MnAl (101) [P4/mmm, tetragonal] (6.4 Å film) was studied in PBEsol+SOC, where its magnetic moment per atom equals 1.29 μB/atom.

An isolated sheet of TaFeTe2 [P3m1, trigonal] (3 layers) was studied in r2SCAN+D3(BJ), where its magnetic moment per atom equals 0.25 μB/atom.

Within vdW-DF2, TiAu2 (101) [I4/mmm, tetragonal] (12.7 Å film) is found to have a magnetic moment per atom of 0.20 μB/atom.

Sr2RuCuO6 [I4/m, tetragonal] was studied in HISS, where its magnetic moment per atom equals 0.28 μB/atom.

L12 Mn3Sb (111) [Pm-3m, cubic] (4.3 Å film) was studied in r2SCAN, where its magnetic moment per atom equals 2.87 μB/atom.

Ru6Co6CuNi3 [Fmm2] was studied in r2SCAN, where its magnetic moment per atom equals 0.99 μB/atom.

Within PBEsol, Ni2Cu4Al (11-20) [R3m, rhombohedral] (5.1 Å film) is found to have a magnetic moment per atom of 0.08 μB/atom.

Ti6MoCo5 (001) [Immm, orthorhombic] (12.6 Å film) was studied in PBEsol, where its magnetic moment per atom equals 0.00 μB/atom.